Computed values

crystal; case; method; remark; electric quadrupole interaction constant C_Q(⁶⁷Zn) [MHz]
a-InGaZnO4 (low density, 5.24 g/cc); "Zn atom (bonded to 3 O; to 4 O without the defect; 3.02 Å from the defect) at an O vacancy (charge 0; the missing O was bonded to 1 In, 1 Ga and 1 Zn; nearest metals Ga at 1.5 Å, In at 1.9 Å, Zn at 3.0 Å, Zn at 3.4 Å and Zn at 3.7 Å)"; HSE06 on r2SCAN geometries; "such values missed their lab check; a learned potential made the glass"; 49.3